Calculated properties

Formula & Space group & Case & Method & Remark & Result \\
\hline
RhAsSe & P213 & - & r2SCAN & signs depend on the cell's orientation & piezo constant e14 0.16 C m⁻² \\
CrSiTe$_{3}$ & R-3 & temp. 300 K & r²SCAN+rVV10 & - & phonon frequency below which 50% of the heat is carried 44 cm⁻¹; phonon frequency below which 90% of the heat is carried 78 cm⁻¹ \\
MgAl2Te3Se & P1 & - & r²SCAN and r²SCAN+rVV10 & - & ω$_{LO}$,max 364 cm⁻¹ \\
orthorhombic SrBi$_{2}$Nb$_{2}$O$_{9}$ & - & temp. 300 K & r2SCAN & - & intragranular κ$_{lat}$ along the a axis (grain size 100 nm) 0.93 W/(m·K); intragrain lattice thermal conductivity along b for a grain size of 100 nm 1.5 W/(m·K); phonon thermal conductivity in the c direction inside one 100 nm grain 1.6 W/(m·K) \\
CaZn$_{2}$F$_{6}$ & P-31m & hole transport & r²SCAN+SOC & The holes are so heavy that they may hop rather than move in bands, which the calculation assumes & max. power factor/τ (T = 300 K) 18 ×10¹⁰ W/(m K² s); max. power factor/τ (T = 600 K) 19 ×10¹⁰ W/(m K² s); max. power factor/τ (T = 900 K) 18 ×10¹⁰ W/(m K² s) \\
Ba$_{3}$SmInS$_{6}$ & R-3c & temp. 600 K & r²SCAN+rVV10 & - & 100 × F$_{cubic}$/F$_{harmonic}$ at classical thermal displacements 26; Γ$_{4ph}$ as a percentage of Γ$_{total}$ for heat-carrying phonons 7; percentage of κ$_{lat}$ carried by phonon coherences 24 \\
SiS & Cmc2$_{1}$ & n-type carriers & HSE06+SOC & - & thermopower S with 1e+18 carriers/cm³ at 900 K -472 uV/K; thermopower S with 1e+19 carriers/cm³ at 900 K -382 uV/K; thermopower S with 1e+20 carriers/cm³ at 900 K -194 uV/K \\
Li2VO2(PO4) & Pna21 & - & r2SCAN & - & wavenumber of the most intense Raman band 977 cm⁻¹; area percentage of the strongest Raman peak 19; differential Raman cross section per unit volume of the strongest line 150 ×10⁻⁹ per cm per sr; Raman efficiency summed over all modes 800 ×10⁻⁹ per cm per sr; mean optical dielectric constant 3.26 \\